DFT results

Formula	Symmetry	System	Theory	Quadrupole coupling constant CQ(²⁷Al) [MHz]	N↑ − N↓ in the atom's Voronoi cell [electrons]
alpha-Al2O3	#167	antimony at the aluminum position (SbAl), charge -1, spin 1/2, about C3 symmetry, nucleus: Al with 6 O at 1.80 to 1.99 Å, 3.94 Å from the atom with the most spin, mean of 3 alike	r2SCAN on HSE06 geometries	-5.09	0.002